1. WMoSSe$_3$ [Pmn2$_1$]: HSE06 calculated minimum vertical band gap 1.726 eV
2. platinic oxide (PtO$_2$) [P$\bar{3}$m1], using the NiO$_2$ cell parameters: DD-PBE0 calculated minimum vertical band gap 3.023 eV
3. cesium thallium chloride (Cs$_4$TlCl$_5$) [I4]: HSE06 calculated minimum vertical band gap 5.260 eV
4. magnesium cadmium zinc selenide (MgCdZnSe$_3$) [R3m], using the MgCdZnS$_3$ cell parameters: HISS calculated minimum vertical band gap 2.978 eV
5. CaGe$_4$O$_9$ [C2]: HSE06 calculated minimum vertical band gap 5.183 eV
6. zirconium lead oxide (ZrPbO$_4$) [Cmmm], using the ZrSnO$_4$ cell parameters: vdW-DF-cx calculated minimum vertical band gap 1.008 eV
7. In6AlAs7 [I-4m2]: SOGGA11 calculated minimum vertical band gap 0.244 eV
8. zinc monosulfide (ZnS) [P3m1], (0001) in-plane biaxial strain of +2.4%: evGW@r²SCAN calculated minimum vertical band gap 3.705 eV; vs observed: unstrained ZnS (β, F-43m): band gap = 3.6 eV (0 K)
9. cadmium zinc selenide (CdZn$_2$Se$_3$) [P3m1]: HSE06 calculated minimum vertical band gap 1.790 eV
10. rubidium calcium thorium telluride (Rb$_2$CaThTe$_4$) [P2/m]: optB88-vdW calculated minimum vertical band gap 1.404 eV
11. sodium silver platinum fluoride (NaAgPtF$_6$) [P312]: PBEsol calculated minimum vertical band gap 1.948 eV
12. In2BAs2Sb [Imm2]: HISS+SOC calculated minimum vertical band gap 0.961 eV
13. In$_3$AlAs$_3$Sb [Pmm2], 1.5 GPa: HSE06 calculated minimum vertical band gap 0.641 eV
14. mercury zinc selenide (HgZn$_3$Se$_4$) [R3m]: TASK calculated minimum vertical band gap 1.357 eV
15. CdIn2GeO6 [R-3]: HSE06 calculated minimum vertical band gap 2.651 eV
16. K2Li2ZrSe4 [C2/m]: r²SCANh calculated minimum vertical band gap 1.775 eV
17. MoSSe [Cm], (100) in-plane biaxial strain of +0.75%: LDA calculated minimum vertical band gap 1.338 eV
18. AlInGa2S4Se2 [P1], +0.8% strain applied along the [010] axis: HSE06 calculated minimum vertical band gap 1.794 eV, E$_{strained}$ − E$_{unstrained}$ 0.209 meV/atom, applied uniaxial stress (σ > 0 for tension) 0.342 GPa
19. copper gallium iodide (CuGaI$_4$) [I$\bar{4}$]: PBEsol+D3(BJ) (remark: doubtful: it relaxed to a cell whose proportions differ from the given one's by over 8%) calculated minimum vertical band gap 1.470 eV
20. rubidium zirconium bromide (Rb$_2$ZrBr$_6$) [I4/m]: HSE06 calculated minimum vertical band gap 3.943 eV
21. TiIrCdAl intermetallic [F$\bar{4}$3m]: PBEsol calculated minimum vertical band gap 0.947 eV
22. HfSSe [P3m1], -2.4% biaxial strain in the (0001) plane, other dimensions held: PBE0-1/3 calculated minimum vertical band gap 2.867 eV
23. La2W2O9 [P-1]: r²SCANh calculated minimum vertical band gap 4.266 eV
24. Rb$_2$SiH$_6$ [Fm$\bar{3}$m], using the Cs$_2$SiH$_6$ cell parameters: LDA (VWN) calculated minimum vertical band gap 1.804 eV